## ZrNbW (space group Imma)
r2SCAN results
optical absorption per unit volume of a small spherical particle in water between 400 and 700 nm: 10 μm²/μm³
optical absorption per unit volume of a small spherical particle in water between 700 and 1350 nm: 4.1 μm²/μm³